Calculated properties

Calculations on AgCu2Ti (F-43m, cubic) with GGA-PBE yield a density of states within about 0.2 eV of the Fermi level of 0.873 states/eV per atom and a mean Fermi velocity of 3.045 10⁵ m/s.
Calculations on TiVSi4 (Amm2, orthorhombic) with GGA-PBEsol yield a density of states within about 0.2 eV of the Fermi level of 0.525 states/eV per atom.
Calculations on AgFeAsCl (R3m, rhombohedral) with GGA-PBEsol (remark: not the ground state) yield a density of states within about 0.2 eV of the Fermi level of 0.554 states/eV per atom, a mean Fermi velocity of 2.036 10⁵ m/s, a spin polarisation near the Fermi level of -75.91 % and a largest spin moment on one atom of 1.241 μB.
With GGA-PBEsol, we obtain for Li2NiIn (F-43m, cubic) a density of states within about 0.2 eV of the Fermi level of 0.461 states/eV per atom, a mean Fermi velocity of 6.852 10⁵ m/s, a shear modulus (Hill average) of 29.49 GPa, a Young's modulus (Hill average) of 76.72 GPa, an elastic constant C11 of 82.37 GPa and an elastic constant C12 of 55.13 GPa.
With GGA-PBEsol, we obtain for MoGa4 (Immm, orthorhombic) (at 8 gigapascals) (remark: doubtful) a density of states within about 0.2 eV of the Fermi level of 0.188 states/eV per atom.
With LDA, we obtain for MnFe2Co (P2/m, monoclinic) a density of states within about 0.2 eV of the Fermi level of 1.568 states/eV per atom, a spin polarisation near the Fermi level of 19.43 % and a largest spin moment on one atom of 2.156 μB.
Calculations on TiHf2NbSi4 (Pmmm, orthorhombic) with GGA-PBEsol yield a density of states within about 0.2 eV of the Fermi level of 0.522 states/eV per atom.
Calculations on ordered PtSi0.25Ge0.75 (Pm, monoclinic) with GGA-PBEsol yield a density of states within about 0.2 eV of the Fermi level of 0.241 states/eV per atom.
With optB88-vdW, we obtain for phosphorus (P) (Cmce, orthorhombic) a density of states within about 0.2 eV of the Fermi level of 0.019 states/eV per atom.
With optB88-vdW, we obtain for CaCuP (P63/mmc) (-0.5% biaxial strain in the (0001) plane) a density of states within about 0.2 eV of the Fermi level of 0.155 states/eV per atom.
With GGA-PBE, we obtain for ordered Sn0.5Ge0.5 (Imm2, orthorhombic) (+0.5% (001) biaxial strain) a density of states within about 0.2 eV of the Fermi level of 0.058 states/eV per atom, an energy relative to the unstrained cell of 0.292 meV/atom and a mean in-plane stress, positive in tension of 0.387 GPa.
Calculations on NiAs-type MoN (P63/mmc) (+0.75% biaxial strain in the (11-20) plane) with r²SCAN yield a density of states within about 0.2 eV of the Fermi level of 0.469 states/eV per atom, a mean Fermi velocity of 6.991 10⁵ m/s, an energy relative to the unstrained cell of 2.558 meV/atom and a mean in-plane stress, positive in tension of 5.555 GPa.
With PBE+D3(BJ), we obtain for ordered HfSSe0.5Te0.5 (P3m1, trigonal) (+2.4% (0001) biaxial strain) (remark: doubtful) a density of states within about 0.2 eV of the Fermi level of 0.273 states/eV per atom.
With r²SCAN, we obtain for hafnium ditelluride (HfTe2) (P-3m1, trigonal) a density of states within about 0.2 eV of the Fermi level of 0.222 states/eV per atom and a mean Fermi velocity of 4.734 10⁵ m/s.
With GGA-PBEsol, we obtain for B4N3As (Pmm2, orthorhombic) (fixed B4N3P cell) a density of states within about 0.2 eV of the Fermi level of 0.041 states/eV per atom.
Calculations on Ag5CuGe2 (Pm, monoclinic) (fixed Ag5CuSn2 cell) with LDA (remark: doubtful: the k-mesh, or the interpolation on it, may be too coarse) yield a density of states within about 0.2 eV of the Fermi level of 0.282 states/eV per atom.
Calculations on C15 ZrMo2 (biaxially strained by +1.6% in the (001) plane, cell otherwise fixed) with r2SCAN+rVV10 yield a density of states within about 0.2 eV of the Fermi level of 0.528 states/eV per atom.
With GGA-PBEsol, we obtain for Ti2CSn MAX phase (P63/mmc) (-0.8% biaxial strain in the (0001) plane) a density of states within about 0.2 eV of the Fermi level of 0.459 states/eV per atom, an energy relative to the unstrained cell of 1.968 meV/atom and a mean in-plane stress, positive in tension of -2.671 GPa.
With LDA, we obtain for ordered Ta0.5Nb0.5C (R-3m, rhombohedral) (+2.25% (0001) biaxial strain) a density of states within about 0.2 eV of the Fermi level of 0.340 states/eV per atom, a mean Fermi velocity of 7.397 10⁵ m/s, an energy relative to the unstrained cell of 20.18 meV/atom and a mean in-plane stress, positive in tension of 13.58 GPa.
Calculations on CuSn4 (Ccce, orthorhombic) with vdW-DF yield a density of states within about 0.2 eV of the Fermi level of 0.532 states/eV per atom.
With PW91, we obtain for IrNi3Ge2Si2 (Pm) (+3% biaxial strain in the (001) plane) a density of states within about 0.2 eV of the Fermi level of 0.322 states/eV per atom.
With GGA-PBEsol, we obtain for InAuO (Cmme, orthorhombic) (at 3 gigapascals) a density of states within about 0.2 eV of the Fermi level of 0.110 states/eV per atom.
Calculations on PdAu3Sn (P3m1) (-1.5% biaxial strain in the (0001) plane) with GGA-PBE yield a density of states within about 0.2 eV of the Fermi level of 0.446 states/eV per atom and a mean in-plane stress, positive in tension of -1.918 GPa.
Calculations on a 2D form of vanadium disulfide (VS2) (+1.5% in-plane uniaxial strain perpendicular to the shortest lattice vector) with revPBE yield a density of states within about 0.2 eV of the Fermi level of 0.845 states/eV per atom, an energy relative to the unstrained cell of 1.792 meV/atom and a uniaxial stress, positive in tension of 1.226 N/m.
Calculations on Zr2AsO (R-3m, rhombohedral) (at 7.5 gigapascals) with LDA (remark: doubtful: the average over energy may be far from the value at the Fermi level itself, and can even change the other way) yield a density of states within about 0.2 eV of the Fermi level of 0.502 states/eV per atom.
Calculations on ordered Ta2.5Nb0.5Sb (P-4m2, tetragonal) (+2% (001) biaxial strain) with r²SCAN yield a density of states within about 0.2 eV of the Fermi level of 0.371 states/eV per atom, an energy relative to the unstrained cell of 18.52 meV/atom and a mean in-plane stress, positive in tension of 7.851 GPa.
Calculations on Zr2Te3 (R-3, rhombohedral) (+1% axial strain in the [0001] direction) with GGA-PBE yield a density of states within about 0.2 eV of the Fermi level of 0.472 states/eV per atom.
With GGA-PBEsol, we obtain for SnC7 (Pmm2) a density of states within about 0.2 eV of the Fermi level of 0.072 states/eV per atom.
Calculations on VFe2Al (Fm-3m) (-4.5% uniaxial strain along [001], other dimensions held) with WC (remark: doubtful) yield a density of states within about 0.2 eV of the Fermi level of 0.099 states/eV per atom.
Calculations on cubic perovskite barium ruthenate (Pm-3m, cubic) (fixed BaFeO3 cell) with RPBE (remark: doubtful) yield a density of states within about 0.2 eV of the Fermi level of 0.505 states/eV per atom and a largest spin moment on one atom of 1.219 μB.
With GGA-PBE, we obtain for ilmenite silver bismuthate (remark: doubtful) a density of states within about 0.2 eV of the Fermi level of 0.220 states/eV per atom.
Calculations on NiPtAu2 (P-6m2, hexagonal) (fixed PdPtAu2 cell) with LDA yield a density of states within about 0.2 eV of the Fermi level of 1.006 states/eV per atom, a mean Fermi velocity of 3.448 10⁵ m/s, a spin polarisation near the Fermi level of -46.91 % and a largest spin moment on one atom of 0.348 μB.